Calculated properties

CuPdO2 in Pmna; DFT-r2SCAN; largest local moment 0.58 μB; magnetic polarization J 0.00 T; E(lowest non-FM order) − E(FM) -50 meV per magnetic atom
BaTi3O7 in C2/m; DFT-r2SCAN; average volume per atom 12.1 Å³ per atom
Sc<sub>2</sub>S<sub>3</sub> in P-1, temperature: 1200, phases: crystal; DFT-r2SCAN; AIMD crystal volume at 1200 K 22.27 Å³ per atom
Hg<sub>5</sub>Cd<sub>11</sub>P<sub>32</sub> in P1; r²SCAN+rVV10; E<sub>form</sub> -0.12 eV per atom
Cd2(PO4)F in C2/c; DFT-HSE06; computed minimum direct band gap 4.48 eV; computed band gap with SOC 4.27 eV; density ρ 5.27 g/cm^3; energy above the lowest-energy combination of other phases -45 meV atom⁻¹
L21 Ir<sub>2</sub>MnGa; DFT-r2SCAN; average volume per atom 13.9 Å³ per atom
Zn2PCl in P212121; DFT-HSE06; E<sub>form</sub> -0.66 eV per atom
Ag2Mg29GeO32 in Cmmm; DFT-r2SCAN; E<sub>form</sub> -2.71 eV per atom
Ac<sub>2</sub>IrN<sub>3</sub> in Immm; r²SCAN+rVV10; density ρ 11.36 g/cm^3; cohesive energy 6.02 eV per atom; DOS at E<sub>F</sub> 0.279 per eV per atom
Tc3Si in Fm-3m; DFT-r2SCAN; E<sub>form</sub> -0.17 eV per atom
Ga<sub>9</sub>Ge<sub>2</sub>BiAs<sub>6</sub> in Imm2; DFT-r2SCAN; density ρ 5.56 g/cm^3; energy above the lowest-energy combination of other phases 59 meV atom⁻¹; cohesive energy 3.18 eV per atom; DOS at E<sub>F</sub> 0.19 per eV per atom
Li<sub>2</sub>O<sub>2</sub> in P-62m; DFT-r2SCAN; density ρ 2.37 g/cm^3; energy above the lowest-energy combination of other phases 14 meV atom⁻¹; cohesive energy 3.72 eV per atom [measured: Li2O2 (hexagonal, P63/mmc): density 2.31 g/cm³ (298 K)]
CsSc4Zr3N8 in P-6m2; r²SCAN+rVV10; largest local moment 0.21 μB; magnetic polarization J 0.00 T; E(lowest non-FM order) − E(FM) -7.8 meV per magnetic atom
delta-NiIn in Pm-3m; DFT-r2SCAN; average volume per atom 15.1 Å³ per atom
Cd<sub>2</sub>CoTeO<sub>6</sub> in P2<sub>1</sub>/c; r²SCAN+U; E<sub>form</sub> -1.36 eV per atom
FeIn<sub>2</sub>CrO<sub>6</sub> in R3; DFT-HSE06; average volume per atom 11.1 Å³ per atom
InAl<sub>2</sub>P<sub>3</sub> in Cc, (101) surface plane; DFT-r2SCAN; surface energy per unit area 0.93 J/m^2
Ag<sub>2</sub>Au<sub>3</sub>Sc<sub>5</sub>O<sub>10</sub> in C2/m; DFT-HSE06; computed band gap with SOC 3.04 eV
Cs<sub>4</sub>Zr<sub>5</sub>O<sub>12</sub> in R-3m; r²SCAN+rVV10; density ρ 5.42 g/cm^3; energy above the lowest-energy combination of other phases 59 meV atom⁻¹; cohesive energy 6.33 eV per atom
Sb<sub>8</sub>Se<sub>9</sub>S<sub>3</sub> in P-1; G0W0 with spin-orbit coupling; computed E<sub>g</sub> 1.47 eV
MgZnGeSeBrCl<sub>3</sub> in P3m1; DFT-r2SCAN; magnetization M 0.00 Bohr magnetons per atom
Pd<sub>2</sub>S<sub>3</sub> in Pmmn, H at an interstitial site; the study of a defect (r²SCAN+rVV10, against HSE06's band edges); defect formation energy (DFE) with E<sub>F</sub> at the center of the band gap, under defect-favoring growth conditions 1.53 eV
CsPrBr<sub>4</sub> in P4/nbm; DFT-HSE06 (remark: 4f levels left out); computed E<sub>g</sub> 3.75 eV
Li<sub>3</sub>Sc<sub>2</sub>Sn<sub>3</sub> in P6<sub>3</sub>/mcm; DFT-r2SCAN; E<sub>form</sub> -0.50 eV per atom
ScHf<sub>3</sub>P<sub>2</sub>S<sub>4</sub> in R-3m; r²SCAN+rVV10; shear modulus of elasticity 34 GPa; Young's modulus E 83 GPa
Pt<sub>2</sub>CuAg in R-3m, (10-17) surface plane; r²SCAN+rVV10; surface energy per unit area 1.93 J/m^2
NiPd<sub>3</sub>GeSb<sub>3</sub> in Pm; DFT-r2SCAN; E<sub>form</sub> -0.34 eV per atom
YZnF<sub>5</sub> in C2/c; DFT-r2SCAN; E<sub>form</sub> -3.61 eV per atom
LaVO<sub>4</sub> in I4<sub>1</sub>/a, (112) surface plane; DFT-r2SCAN; surface energy per unit area 0.84 J/m^2
Be<sub>2</sub>Si<sub>2</sub>C<sub>3</sub> in P4<sub>2</sub>/nmc; r²SCAN+rVV10; compression modulus 210 GPa
Co<sub>3</sub>Si<sub>4</sub>O<sub>10</sub>Cl<sub>2</sub> in C2/m; r²SCAN+U+rVV10; average volume per atom 12.1 Å³ per atom
Ga<sub>23</sub>Si<sub>2</sub>As<sub>12</sub>P<sub>11</sub> in P3m1; DFT-HSE06; computed band gap with SOC 1.28 eV; density ρ 4.64 g/cm^3; energy above the lowest-energy combination of other phases 25 meV atom⁻¹